{"formula": "Sr₂PdIn₃", "sg": "No. 8", "xc": "HISS", "calculated VBM–CBM gap [eV]": 0.0}
{"formula": "HgTe (mercury telluride)", "sg": "No. 154", "case": "-2% biaxial strain in the (11-20) plane", "xc": "PBEsol", "calculated VBM–CBM gap [eV]": 0.4, "lab value": "unstrained HgTe (phase not stated): band gap = 0.0 eV (zero-gap material)"}
{"formula": "V5Pt", "sg": "C2/m", "case": "on the lattice of Ta5Pt", "xc": "HSE06", "calculated VBM–CBM gap [eV]": 0.0}
{"formula": "TiRuNiZn", "sg": "No. 47", "xc": "r2SCAN", "calculated VBM–CBM gap [eV]": 0.0}
{"formula": "ZnPbP₂", "sg": "No. 122", "xc": "LDA", "remark": "doubtful: the gap is so narrow that the bands may be crossed or inverted", "calculated VBM–CBM gap [eV]": 0.1}
{"formula": "scheelite-type BaMoO4", "sg": "I41/a", "case": "+0.75% biaxial strain in the (001) plane", "xc": "TPSSh", "calculated VBM–CBM gap [eV]": 5.1, "lab value": "unstrained BaMoO4 (scheelite, I41/a): optical gap = 4.3 eV (powder, solid-state synthesis at 900 C, crystallite size 154 nm, UV-Vis absorption)"}
{"formula": "Ba₂AlNbO₆ (barium aluminum niobate)", "sg": "No. 225", "case": "+2.4% uniaxial strain along [111]", "xc": "HSE06", "calculated VBM–CBM gap [eV]": 4.4}
{"formula": "GeSi₅", "sg": "No. 119", "case": "-2.4% uniaxial strain along [001], other dimensions held", "xc": "B1WC", "calculated VBM–CBM gap [eV]": 0.9}
{"formula": "GaAlAsSb", "sg": "No. 156", "case": "-3.6% biaxial strain in the (0001) plane", "xc": "Hartree-Fock", "calculated VBM–CBM gap [eV]": 5.7}
{"formula": "Li₃SbSe₃S", "sg": "No. 8", "xc": "evGW@r2SCAN", "calculated VBM–CBM gap [eV]": 3.8}
{"formula": "In₂Al₃As₂Sb₃", "sg": "No. 44", "case": "on the lattice of In2Ga3As2Sb3", "xc": "PBEsol", "calculated VBM–CBM gap [eV]": 0.5}
{"formula": "CsBiTe₂", "sg": "No. 166", "xc": "DD-RSH-CAM", "calculated VBM–CBM gap [eV]": 1.6}
{"formula": "Ta₂Hf₂GeSi", "sg": "No. 99", "xc": "optPBE-vdW", "calculated VBM–CBM gap [eV]": 0.0}
{"formula": "CdP₄ (cadmium tetraphosphide)", "sg": "No. 14", "xc": "WC", "calculated VBM–CBM gap [eV]": 0.3, "lab value": "band gap = 1.0 eV (monoclinic)"}
{"formula": "Si2N2O", "sg": "Cmc21", "case": "+1.6% biaxial strain in the (100) plane, other dimensions held", "xc": "OFR2", "calculated VBM–CBM gap [eV]": 4.7}
{"formula": "RbBrF2", "sg": "R-3m", "case": "on the lattice of KBrF2", "xc": "DD-RSH-CAM", "remark": "doubtful: a control may not isolate what it is meant to, or may not be quite as described", "calculated VBM–CBM gap [eV]": 7.6}
{"formula": "BrCl", "sg": "Cmcm", "xc": "HSE06+D3", "calculated VBM–CBM gap [eV]": 3.2}
{"formula": "Cd₅Ag", "sg": "No. 187", "case": "on the lattice of Au5Ag", "xc": "HISS", "calculated VBM–CBM gap [eV]": 0.0}
{"formula": "B3 beryllium telluride", "xc": "DSH", "calculated VBM–CBM gap [eV]": 2.9, "lab value": "band gap = 2.8 eV (indirect)"}
{"formula": "TaVPt6", "sg": "Cmmm", "case": "+1.6% biaxial strain in the (001) plane", "xc": "HSE12s", "calculated VBM–CBM gap [eV]": 0.0}
{"formula": "InAl₂BP₄", "sg": "No. 160", "case": "at 16 GPa", "xc": "mBEEF", "calculated VBM–CBM gap [eV]": 0.3}
{"formula": "NaAu₃HfTe₄", "sg": "No. 215", "xc": "r2SCAN0", "calculated VBM–CBM gap [eV]": 2.1}
{"formula": "Ta₂W₃", "sg": "No. 166", "xc": "HSE06", "calculated VBM–CBM gap [eV]": 0.0}
{"formula": "Ba2CdTe2F2", "sg": "P-4m2", "xc": "HSE06", "calculated VBM–CBM gap [eV]": 2.6}